Calculated properties

α-quartz SiO2(0001) with 9.7 geminal silanols per nm², Si atom (in SiH3; bonded to 3 H, and to O of the surface) of the adsorbed product of the step O-H* + SiH3(NiPr2) → O-SiH3* + HNiPr2, coverage 0.70 per nm² by HSE06 ΔSCF on r²SCAN+rVV10 geometries (remark: its lab check passed, but had no case like this; the product may have lower forms) -> Si 2p3/2 core-level binding energy (CLBE, from the surface's pre-adsorption vacuum level, aligned to one measured peak) 107.39 eV, silicon 2p3/2 core-electron binding energy shift (ΔCEBE) from the same level in the substrate -1.35 eV
Ru(0001)-(2×2) with 0.25 ML of O in hcp sites, Si atom (bonded to H and 2 N, and to 2 Ru of the surface) of intact adsorbed SiH2(NEt2)2, coverage 0.57 × 10¹⁴ cm⁻² by RPBE ΔSCF on r²SCAN+rVV10 geometries (remark: its lab check passed, but had no case like this; partly dissociated, with a bond stretched by over 18%; at best metastable, as a reacted form is lower; a bond of the surface opens) -> Si 2p3/2 core-level binding energy relative to EF (calibrated against one experimental peak) 100.60 eV